Simulation summary

HSE06 on r2SCAN+rVV10 geometries run on substrate-free Hf₀.₅Zr₀.₅O₂ film with a thickness of 3 cation layers, cut parallel to the (111) plane of the polar Pca21 crystal, c as the polar axis, Hf and Zr alternating plane by plane, 1 by 2 supercell of area 91 Å² with 1 O²⁻ shifted to its positive face from its negative face (remark: not checked against measurements) finished: surface energy (mean of both faces) = 1.21 J/m^2, energy above the bulk monoclinic (P21/c) polymorph = 638.4 meV per cation, bulk energy of the parent phase with respect to monoclinic P21/c bulk = 66.5 meV per cation, total-energy difference from the pristine slab per charge pair introduced at the surfaces (negative = stabilizing) = -0.256 eV, vacuum level difference between the polar faces (positive minus negative) = 0.19 eV, ionisation potential shift relative to the clean slab (measured from the bulk valence band maximum, averaged over the two faces) = -0.14 eV